DFT results

Mg2Zn4Se5Te (space group P3); PET-MAD-S 1.6 (machine-learned potential); bulk modulus B: 53 GPa
hcp iridium, +2.4% biaxial strain parallel to (11-20); HSE06 hybrid DFT (remark: without LO-TO splitting); highest Γ-point phonon frequency: 157 cm⁻¹
ScBi3As4O16 (space group P2); evGW@r2SCAN; computed bandgap energy: 5.14 eV
Sc3Se2SF3 (space group R32); PET-MAD-S 1.6+D3(BJ) (machine-learned potential); bulk modulus B: 110 GPa
AgCu2AsS4 (space group I-42m); r2SCAN meta-GGA (remark: doubtful); phonon thermal conductivity along the c-axis at 300 K: 1.187 W m⁻¹ K⁻¹
lead diselenide (PbSe2) (space group P42/mnm); HISS; average volume per atom: 30.0 Å³/atom
Sr3STe2 (space group I4/mmm); DFT (PBEsol) (remark: without LO-TO splitting); highest Γ-point phonon frequency: 212 cm⁻¹
Y2S (space group P4/nmm); LAK; computed bandgap energy: 0.00 eV